DFT results

r2SCAN gives missing oxygen atom in amorphous In-La oxide with an In-to-La atomic ratio of 5:1 (average over sites, Fermi energy at the conduction band bottom, with respect to ½O2) (remark: a learned potential made the glass; not checked against measurements) an energy required to form the defect in charge state +2 of 2.80 eV.
HSE06 gives interstitial Si near the interface of SiO2 on Si3N4 (2.4 Å into the amorphous Si3N4 from interface 1, bonded to 2 N + 1 O + 1 Si at charge +2, bonded to 2 N + 1 Si at charge -2, Fermi level at the VBM of amorphous Si3N4, against Si) (remark: one site in one model; the defect moves or rebonds away from this site; not checked against measurements) a formation energy of the 0 charge state of 1.73 eV.
optB88-vdW//rev-vdW-DF2 predicts that Pt(CH3)3Cp adsorbed on Pt(111) (remark: the same calculation in rev-vdW-DF2 missed its lab check) has a formation energy (against Pt(CH3)3Cp(g)) of -1.28 eV and an E_form (ref. Pt(s), CH4(g), H2(g)) of 8.02 eV.
RPBE//rev-vdW-DF2 predicts that CHOH on Ru(10-15) + 2.4 Me-amd/nm² precoverage (1.69 nm² cell, Me-amd: N,N'-dimethylacetamidinate) (remark: the same calculation in rev-vdW-DF2 missed its lab check on clean surfaces) has a formation energy relative to CH4(g), H2O(g) and H2(g) of 2.40 eV.
optB88-vdW//rev-vdW-DF2 gives CH2CH2I adsorbed on Mo(110) precovered with 1.1 PhMe per nm² (in-plane cell area 1.75 nm²) (remark: the same calculation in rev-vdW-DF2 missed its lab check on clean surfaces; an adsorbed state may be short-lived) a formation energy relative to CH4(g), HI(g) and H2(g) of 0.76 eV.
r2SCAN predicts that a Ga vacancy near the interface of SiO2 on polar GaN (3.9 Å into the GaN from interface 2, the N face, (000-1), of GaN against SiO2, at a site bonded to 4 N, Fermi level at the VBM of GaN, against α-Ga) (remark: one site in one model; the defect moves or rebonds away from this site; not converged with the cell's size; an unsure charge correction; not checked against measurements) has a formation energy of the +4 charge state of 6.48 eV and a formation energy of the +3 charge state of 6.12 eV.
HISS gives substitutional Cu on an Ga site near the amorphous Al2O3/amorphous InGa3Zn2O8 interface (0.4 Å into the amorphous InGa3Zn2O8 from interface 1, at a site bonded to 4 O, Fermi level at the VBM of amorphous InGa3Zn2O8, against fcc Cu and α-Ga) (remark: one site in one model; not converged with the cell's size; a hybrid's energy for a metal is a doubtful reference; not checked against measurements) a formation energy of the -2 charge state of 9.75 eV.
HSE06 gives a Si vacancy near the interface of pseudomorphic Si on Si0.75Ge0.25(001) (7.4 Å into the Si from interface 1, at a site bonded to 4 Si, Fermi level at the VBM of Si0.75Ge0.25, against Si) (remark: one site in one model; not checked against measurements) a formation energy of the +2 charge state of 4.45 eV, a formation energy of the +1 charge state of 4.32 eV, a formation energy of the 0 charge state of 4.26 eV, a formation energy of the -1 charge state of 4.79 eV and a formation energy of the -2 charge state of 5.56 eV.
RPBE//rev-vdW-DF2 gives CH2NC adsorbed on Ni-terminated δ-Ni2Si(100) (axes b < a < c) precovered with 15.3 Si per nm² (in-plane cell area 1.05 nm²) (remark: the same calculation in rev-vdW-DF2 missed its lab check on clean surfaces) a formation energy relative to CH4(g), NH3(g) and H2(g) of 4.14 eV and an adsorption energy penalty vs. the clean surface (positive = weaker binding) of 0.04 eV.
RPBE//rev-vdW-DF2 predicts that OH adsorbed on Ir(111) with a precoverage of 2.9 CH2CHCH2 nm⁻² (in-plane cell area 1.03 nm²) (remark: the same calculation in rev-vdW-DF2 missed its lab check on clean surfaces) has a formation energy w.r.t. H2O(g) + H2(g) of 0.72 eV and an adsorption energy penalty vs. the clean surface (positive = weaker binding) of 0.05 eV.
HISS predicts that interstitial O near the interface of SiO2 on the polar faces of 4H-SiC (model 3) (4.6 Å into the 4H-SiC from interface 1, the Si face, (0001), of 4H-SiC against SiO2, bonded to 1 C + 1 Si at charge 0, bonded to 3 Si at charge -2, Fermi level at the VBM of 4H-SiC, against O2 molecules) (remark: one site in one model; not checked against measurements) has a formation energy of the 0 charge state of 0.65 eV, a formation energy of the -1 charge state of 4.59 eV and a formation energy of the -2 charge state of 7.02 eV.
HISS gives V_Ga near the HfO2/(0001)-oriented GaN interface (Ga-polar (0001) GaN/HfO2 interface 1, 6.1 Å deep in GaN, 4 N neighbours, EF = E_VBM(GaN), referenced to α-Ga) (remark: one site in one model; the defect moves or rebonds away from this site; a hybrid's energy for a metal is a doubtful reference; not checked against measurements) a formation energy of the +4 charge state of 3.47 eV, a formation energy of the +3 charge state of 4.22 eV and a formation energy of the +2 charge state of 5.66 eV.
optB88-vdW//rev-vdW-DF2 gives SiH2Cl adsorbed on the CH3-precovered Si-terminated NbSi2(10-12) surface (7.8 CH3/nm²) (in-plane cell area 1.53 nm²) (remark: the same calculation in rev-vdW-DF2 missed its lab check on clean surfaces; the surface itself rearranges; the layer rearranges into a higher form than its reference, and a lower one may exist; may include a further rebuilding of the surface) a formation energy relative to SiH4(g), HCl(g) and H2(g) of -0.94 eV and an adsorption energy penalty vs. the clean surface (positive = weaker binding) of 0.66 eV.
HSE06 predicts that an In vacancy near the Al2O3/cation-terminated In0.5Ga0.5As(001) interface (0.3 Å into the In0.5Ga0.5As from interface 2, the lower cation-terminated (001) face of In0.5Ga0.5As against Al2O3, at a site bonded to 2 As + 3 O, Fermi level at the VBM of In0.5Ga0.5As, against tetragonal In) (remark: one site in one model; includes a wider rearrangement of the stack; not converged with the cell's size; a hybrid's energy for a metal is a doubtful reference; not checked against measurements) has a formation energy of the 0 charge state of 2.94 eV and a formation energy of the -1 charge state of 2.80 eV.
rev-vdW-DF2 predicts that SiClF adsorbed on Si-terminated HfSi(210) (axes b < c < a) (remark: this method missed its lab check) has a formation energy relative to HF(g), SiH4(g), HCl(g) and H2(g) of -2.93 eV.
RPBE//rev-vdW-DF2 gives SiHCl2 adsorbed on Ni/Si-terminated NiSi(010) (axes b < a < c) (remark: the same calculation in rev-vdW-DF2 missed its lab check; some starts fell apart, so it may be short-lived) a formation energy relative to HCl(g), SiH4(g) and H2(g) of -1.53 eV.
HSE06 gives interstitial O near the interface of amorphous HfO2 on amorphous Al2O3 (1.9 Å into the amorphous Al2O3 from interface 1, bonded to 1 Al + 2 Hf at charge +2, bonded to 2 Al + 1 Hf at charge -2, Fermi level at the VBM of amorphous HfO2, against O2 molecules) (remark: one site in one model; the defect moves or rebonds away from this site; not converged with the cell's size; its depth differs with its charge; not checked against measurements) a formation energy of the +2 charge state of -1.19 eV and a formation energy of the -2 charge state of 5.35 eV.
r²SCAN+rVV10//rev-vdW-DF2 predicts that CH3CH(CH3)N adsorbed on Al/Cu-terminated θ-CuAl2(101) (remark: the same calculation in rev-vdW-DF2 missed its lab check) has a formation energy relative to CH4(g), NH3(g) and H2(g) of 1.42 eV.
rev-vdW-DF2 predicts that Rh(C2H4)* on Al/Rh-terminated RhAl(110) precovered with 5.9 AlCl/nm² (in-plane cell area 1.01 nm²) (remark: this method missed its lab check on clean surfaces; an adsorbed state may be short-lived) has an E_form (ref. Rh(s), CH4(g), H2(g)) of 0.29 eV and an adsorption energy penalty vs. the clean surface (positive = weaker binding) of -1.71 eV.
HSE06 predicts that an O vacancy near the interface of HfO2 on Ge(001) (5.7 Å into the amorphous HfO2 from interface 1, the upper (001) face of Ge against HfO2, at a site bonded to 3 Hf, Fermi level at the VBM of Ge, against O2 molecules) (remark: one site in one model; a lower structure may be missing; not checked against measurements) has a formation energy of the +2 charge state of 1.66 eV.
optB88-vdW//rev-vdW-DF2 gives CCF2 adsorbed on the Rh (100) facet (remark: the same calculation in rev-vdW-DF2 missed its lab check) a formation energy relative to CH4(g), HF(g) and H2(g) of 2.92 eV.
optB88-vdW//rev-vdW-DF2 predicts that atomic O adsorbed on Si-terminated CoSi2(111) precovered with 9.9 N per nm² (1.12 nm² cell) (remark: the same calculation in rev-vdW-DF2 missed its lab check on clean surfaces; the surface itself rearranges; an adsorbed state may be short-lived; may include a further rebuilding of the surface) has a formation energy w.r.t. H2O(g) + H2(g) of -1.27 eV and an adsorption energy penalty vs. the clean surface (positive = weaker binding) of -1.03 eV.
r2SCAN predicts that H_i near the SiO2/Si0.5Ge0.5(001) interface, Si0.5Ge0.5 strained to Si (0.4 Å into the amorphous SiO2 from interface 2, bonded to 1 Si at charge +1, bonded to 1 Si at charge -1, Fermi level at the VBM of Si0.5Ge0.5, against H2 molecules) (remark: one site in one model; includes a wider rearrangement of the stack; its depth differs with its charge; not checked against measurements) has a formation energy of the +1 charge state of 1.23 eV.
r²SCAN+rVV10//rev-vdW-DF2 gives Ir(CO)2 adsorbed on Si-terminated IrSi(011) (axes b < a < c) carrying 15.3 preadsorbed Si per nm² (in-plane cell area 1.57 nm²) (remark: the same calculation in rev-vdW-DF2 missed its lab check on clean surfaces; the surface itself rearranges; the layer rearranges into a lower form than its reference; an adsorbed state may be short-lived; the layer is metastable) a formation energy relative to Ir(s), CH4(g), H2O(g) and H2(g) of 1.95 eV and an adsorption energy penalty vs. the clean surface (positive = weaker binding) of -0.53 eV.
rev-vdW-DF2 gives ZrHCpCl2 adsorbed on Al-terminated D023-ZrAl3(110) (remark: this method missed its lab check) a formation energy relative to Zr(s), CH4(g), HCl(g) and H2(g) of -0.38 eV.
HISS gives O interstitial near the amorphous HfO2/amorphous InGaZnO4 interface (d = 5.5 Å into a-HfO2 (interface 2), coordination 2 Hf + 1 O for charge +2 and 3 Hf for charge -2, Fermi level at the a-InGaZnO4 valence-band maximum, μ from O2 molecules) (remark: one site in one model; its depth differs with its charge; not checked against measurements) a formation energy of the +1 charge state of -0.92 eV and a formation energy of the -1 charge state of 3.48 eV.
r2SCAN predicts that F_O in a-Ga2O3 (O site, pre-defect bonds to Ga of 1.84/1.84/1.91 Å, EF = EC, vs. ½F2 and ½O2) (remark: a learned potential made the glass; not checked against measurements; one site in one model; may include the glass's own relaxation; includes a lasting rearrangement of the glass) has an energy required to form the defect in charge state +1 of 0.07 eV.
HSE06 predicts that interstitial C near the interface of amorphous HfO2 on amorphous In3GaZn2O8 (0.9 Å into the amorphous In3GaZn2O8 from interface 2, bonded to 3 O at charge +4, bonded to 1 In + 2 O at charge +2, Fermi level at the VBM of amorphous In3GaZn2O8, against graphite) (remark: one site in one model; not converged with the cell's size; not checked against measurements) has a formation energy of the +2 charge state of -2.21 eV.
r²SCAN+rVV10//rev-vdW-DF2 predicts that atomic H adsorbed on Co/Si-terminated CoSi(100) precovered with 17.9 H per nm² (in-plane cell area 1.17 nm²) (remark: the same calculation in rev-vdW-DF2 missed its lab check on clean surfaces; the slab's lower magnetic state isn't used) has a formation energy w.r.t. H2 gas of -0.10 eV and an adsorption energy penalty vs. the clean surface (positive = weaker binding) of 0.18 eV.
rev-vdW-DF2 predicts that SiH3 adsorbed on Si-terminated tetragonal WSi2(112) precovered with 14.5 Si per nm² (1.24 nm² cell) (remark: this method missed its lab check on clean surfaces; the surface itself rearranges; the search may have missed a lower arrangement of the layer) has a formation energy w.r.t. SiH4(g) + H2(g) of -1.06 eV.
rev-vdW-DF2 predicts that SiHCl2 adsorbed on the PF3-precovered Si-terminated Mo3Si(110) surface (3.7 PF3/nm²) (in-plane cell area 1.35 nm²) (remark: this method missed its lab check on clean surfaces) has a formation energy relative to HCl(g), SiH4(g) and H2(g) of -2.41 eV and an adsorption energy penalty vs. the clean surface (positive = weaker binding) of 0.44 eV.
r2SCAN gives interstitial H near the interface of SiO2 on relaxed Si0.25Ge0.75(001) (1.2 Å into the amorphous SiO2 from interface 2, bonded to 1 Ge at charge +1, bonded to 1 Si at charge -1, Fermi level at the VBM of Si0.25Ge0.75, against H2 molecules) (remark: one site in one model; its rebonding leaves an atom further out short of a bond; not checked against measurements) a formation energy of the 0 charge state of 1.21 eV.